DFT results

PBEsol on HSE06 geometries predicts that the (Zr_Hf + Hᵢ) complex in monoclinic hafnia (charge 0, spin 1/2, about C1 symmetry, nucleus: Hf with 7 O at 2.04 to 2.26 Å, 5.67 Å from the atom with the most spin) (remark: hardly checked against measurements for such a metal; this charge is never the stable one; the isotropic part lacks core polarization) has an A_iso(¹⁷⁷Hf) of 11.1 MHz and a ¹⁷⁷Hf anisotropic hyperfine parameter b (A∥ = a + 2b) of -0.32 MHz.
r2SCAN meta-GGA gives wurtzite CdS (P63mc) with Ga on 6.25% of the Cd sites (1.2×10²¹ cm⁻³) (periodic array of neutral dopants, at the undoped r2SCAN+rVV10 lattice, no spin-orbit coupling) (remark: the same calculation in HSE06 missed its lab check) an electron optical mass parallel to c for the rigid-band host at equal carrier concentration of 0.487 m_0 and a conductivity effective mass perpendicular to c (pristine host, rigid-band model, same electron density) of 0.519 m_0.
r2SCAN molecular dynamics gives the recoil ejection of C from the surface of free-standing single-layer graphene (one recoil event of 21.82 eV, momentum normal to the surface and toward the vacuum, outermost C held to the surface by 3 C–C bonds, 3.91 nm² cell at 0 K) a maximum restoring force F_max on C of 10.58 eV/Å, an upward shift of the carbon atom where the force is largest of 0.98 angstrom, a polar ejection angle θ as the C clears the surface of 0 deg, an E_kin,∥(C) on clearing the surface of 0.00 eV, a kinetic energy in the slab upon escape of the carbon atom of 2.79 eV and a maximum atomic displacement in the slab as the C atom clears the surface of 0.76 angstrom.
harmonic transition-state theory on RPBE//rev-vdW-DF2 gives the reaction Ni(acac)2* → Ni(acac)* + acac* on Ni/Si-terminated NiSi(111) precovered with 2.6 Si per nm² (1.54 nm² cell, acac: acetylacetonate) (remark: DFT didn't follow the whole path; may be too fast, as any rise to the separated fragments isn't counted; the reactant is unbound in this method, so this means little) a log10(k1/s⁻¹), forward step, T = 200 °C of 13.0, a log10(k1/s⁻¹), forward step, T = 300 °C of 13.1 and a log10(k1/s⁻¹), forward step, T = 400 °C of 13.1.
RPBE on r2SCAN geometries gives the recoil ejection of Si(OH) from the surface of Si₀.₅Ge₀.₅(100), mixed dimers with OH on Si and H on Ge, on alternate sides of the dimer row (whole Si(OH) group kicked along the outward surface normal, 3 Si–Ge bonds to the surface, group's Si atom 2.10 Å below the topmost atom, 1.22 nm² cell, 0 K) (remark: not checked against measurements) an energy cost of removing a neutral Si(OH) group with both fragment and surface held rigid of 4.79 eV.
transition-state theory with Eckart tunneling on ωB97M-V//ωB97X-D3(BJ) predicts that the gas-phase reaction Mo(cyclo[CH2CHCHCHCHCHCH])(CO)2 + Si(OH)(CH3)(OSiH3)2 → MoH(cyclo[CH2CHCHCHCHCHCH])(OSi(CH3)(OSiH3)2)(CO)2 (second reactant: a molecular model of a silanol beside a methyl; surface modeled: a low-k organosilicate) (remark: not checked against measurements) has a base-10 logarithm of the high-pressure-limit probability of reaction per collision at 100 °C of -7.1, a base-10 logarithm of the high-pressure-limit probability of reaction per collision at 200 °C of -7.2, a base-10 logarithm of the high-pressure-limit probability of reaction per collision at 300 °C of -7.3 and a base-10 logarithm of the high-pressure-limit probability of reaction per collision at 400 °C of -7.3.
PBEsol ΔSCF on HSE06 geometries predicts that a Si atom (bonded to 1 O at 1.65 Å and 3 Si at 2.33 to 2.38 Å; bonded to the added O; 0.8 Å into the Si from the interface) at interstitial O (charge 0; 0.7 Å into the Si from the interface) in a stack of SiO2 on Si(110) (remark: atoms' shifts narrowly missed their lab check; one small model of the interface; the frozen core made Si's shifts 12% too large in test molecules) has a Si 2p BE shift vs. the same atom without the defect of 0.68 eV, an initial-state Si 2p binding energy shift relative to the same atom in the defect-free structure of 0.41 eV and a contribution of final-state screening to the silicon 2p XPS shift compared with the same atom without the defect of 0.27 eV.
r2SCAN+rVV10 gives the reaction Ga(OiPr)3* → Ga vacancy + Ga(OiPr)3(g) at a top Ga atom (originally bonded to 5 F) on 5-fold site on the GaF₃(011̄2) surface (2.01 nm² supercell) (remark: not checked against measurements; a state is an ion pair, not a neutral adsorbed molecule; a state may be metastable) a ΔE_des of the etch product of 4.92 eV.
HSE06 on r2SCAN geometries predicts that Zn₂SnO₄ (P₄₁₂₂) with 25% of the Sn sites occupied by Ce (3.1×10²¹ cm⁻³) (periodically doped with neutral impurities, r2SCAN cell parameters from before doping, excluding SOC) (remark: not checked against measurements) has a mean energy of the Ce f level in the conduction band (above the valence band edge) of 4.37 eV, a bottom of the Ce f level in the conduction band (above the valence band edge) of 4.09 eV, a top of the Ce f level in the conduction band (above the valence band edge) of 4.66 eV, a filling of the Ce f level in the conduction band of 0.0 % and a share on Ce of the Ce f level in the conduction band of 95 %.
r2SCAN ΔSCF predicts that an O atom (neighbours Ga at 1.91 Å (which has 4 O), Ga at 1.94 Å (5 O), Ga at 2.04 Å (5 O), In at 2.51 Å (6 O); 2.64 Å from the defect) at an O vacancy holding one H (charge +1; as H on metal; the missing O was bonded to 2 Ga; nearest metals Ga at 1.8 Å, Ga at 2.4 Å, Zn at 2.7 Å, Ga at 2.9 Å and Zn at 3.0 Å) in amorphous indium gallium zinc oxide with an atomic ratio of In:Ga:Zn = 1:4:1 (remark: not checked against measurements; a learned potential made the glass; without the cell's charged background, about 0.2 eV higher per unit of positive charge) has a core-electron binding energy shift ΔCEBE of O 1s from the O mean in the defect-free film of 0.78 eV.
LAK on r2SCAN geometries predicts that InGaZnO4 (R3m) with Re on 11.1% of the Zn sites (1.4×10²¹ cm⁻³) (crystal with Ga and Zn in separate layers, periodic array of neutral dopants, at the undoped r2SCAN lattice, site symmetry 1, no spin-orbit coupling) (remark: not checked against measurements; another form is close in energy, and other methods may prefer it) has a Re d-band center (majority spin, in the conduction band) relative to the valence band maximum of 5.14 eV, an E_min(Re d, majority spin, CB) − E_VBM of 4.94 eV, a maximum energy of the majority-spin Re d-like conduction-band resonance above E_VBM of 5.30 eV, a filling of the majority-spin rhenium d level in the conduction band of 0.0 % and a percentage of the majority-spin Re d level in the conduction band residing on Re of 37 %.
r2SCAN meta-GGA predicts that Pt substituting for Ta in amorphous Ru₅₀Ta₅₀ (site-averaged) (remark: a learned potential made the glass) has a Bader charge of Pt of -1.05 e, a volume of the Bader basin of Pt of 19.5 Å^3, a magnetic moment per Pt atom of 0 μ_B and a separation of the platinum atom from its closest neighbor of 2.62 angstrom.
RPBE ΔSCF on r2SCAN+rVV10 geometries predicts that a surface Cu atom (bonded to 9 Cu, and to N of the adsorbate; 0.2 Å above the adsorbate-free surface's top heavy atom) beside intact adsorbed tBuNH2 on bare Cu(111) (coverage 1.14 per nm²) (remark: its lab check passed, but had no case like this) has a Cu 2p3/2 core-level binding energy (CLBE, Fermi-level reference, aligned to one measured peak) of 932.52 eV and a Cu 2p3/2 relative binding energy (substrate line set to zero) of -0.29 eV.
rev-vdW-DF2 gives an ordered monolayer of the phosphonic acid C6H7O3P (R-PO(OH)2 → RPO3* + H2, R = phenyl) on pristine (111) facet of Ir (remark: this kind of calculation missed its lab check) a most stable coverage by energy per molecule (among 3.93, 4.49 and 5.24) of 5.24 molecules/nm².
HSE06 hybrid DFT predicts that the (B_Ga + P_N) complex in gallium(III) nitride (GaN) (charge +1, spin 1/2, about Cs symmetry, nucleus: Ga with 4 N at 1.93 to 2.00 Å, 4.37 Å from the atom with the most spin, mean of 2 alike) (remark: this charge is never the stable one) has an e²qQ/h for ⁶⁹Ga of 12.2 MHz, an electric field gradient asymmetry parameter of 0.72, a spin-up minus spin-down electron count in the atom's Voronoi cell of 0.002 electrons, a s contribution to the site's PAW-sphere spin magnetisation of -0.001 electrons, an integrated p spin density inside the atomic PAW sphere of 0.002 electrons and an integrated d spin density inside the atomic PAW sphere of 0.002 electrons.
r2SCAN+rVV10 predicts that the reaction NH3(g) → NH2* + H* (dissociative adsorption; NH2 goes to the Al atom and H to the As atom) at two bonded surface atoms (bare Al and bare As) on clean AlAs(110) surface (cell area 1.36 nm²) (remark: charges from the smooth valence density) has a transition-state Bader charge of the reacting arsenic atom of -1.33 e, a transition-state Bader charge of the reacting aluminum atom of 2.11 e, a transition-state Bader charge of the reacting nitrogen atom of -1.59 e and a transition-state Bader charge of the reacting hydrogen atom of -0.04 e.